Task: estimate the rVV10 result for a 2D slab of OsOCl2 (Immm) (1 layer thick).
Answer: cleavage energy 0.4 J/m^2

Q: What does SevenNet-0+D3(BJ) (machine-learned potential) give for a 2D slab of Zr3S2Se4 (C2/m) (2-layer-thick film)?
A: The cleavage energy is 0.4 J/m^2.

Q: What does r2SCAN+D3(BJ) give for a sheet of W2S3Te (Cm) (1 layer)?
A: The cleavage energy is 0.5 J/m^2.

Q: What does BEEF-vdW give for a 2D slab of ZnPS3 (R-3) (4-layer-thick film)?
A: The cleavage energy is 0.2 J/m^2.

Q: What does HSE06+D3 give for a 2D slab of ZrSnSe4 (P2/c) (1 layer thick)?
A: The cleavage energy is 0.2 J/m^2.

Q: What does r2SCAN+D3(BJ) give for a 2D slab of HfSe3 (P21/m) (2-layer-thick film)?
A: The cleavage energy is 0.4 J/m^2.

Q: What does optB88-vdW give for a 2D slab of PdBr3 (C2/m) (3-layer-thick film) (remark: doubtful: the cells may differ in a second way, such as a distortion that only some of them made, so their differences needn't come from the stated change)?
A: The cleavage energy is 0.4 J/m^2.

Q: What does HSE06+D3 give for a sheet of Hf2SnSe6 (C2/m) (1 layer)?
A: The cleavage energy is 0.2 J/m^2.

Task: estimate the r2SCAN+D3(BJ) result for a 2D slab of ZrTi2Sn2Se10 (C2/m) (2-layer-thick film).
Answer: cleavage energy 0.4 J/m^2

Task: estimate the rVV10 result for a sheet of CdClI (P21/m) (1 layer).
Answer: cleavage energy 0.2 J/m^2

Q: What does r2SCAN+rVV10 give for a 2D slab of TaMoS2Te2 (Pm) (2-layer-thick film)?
A: The cleavage energy is 0.4 J/m^2.

Task: estimate the r2SCAN+D3(BJ) result for a sheet of tolbachite (CuCl2) (C2/m) (3 layers).
Answer: cleavage energy 0.2 J/m^2

Task: estimate the HSE06+D3 result for a 2D slab of Ga2Se5 (C2/m) (2-layer-thick film).
Answer: cleavage energy 0.2 J/m^2

Q: What does r2SCAN+D3(BJ) give for a 2D slab of Ti2PS2 (R-3m) (2-layer-thick film)?
A: The cleavage energy is 0.5 J/m^2.

Task: estimate the r2SCAN+D4 result for a 2D slab of YbOBr (P4/nmm) (2-layer-thick film).
Answer: cleavage energy 0.2 J/m^2

Q: What does HSE06+D3 give for a sheet of In2Ga2Se3Te (Pm) (1 layer)?
A: The cleavage energy is 0.1 J/m^2.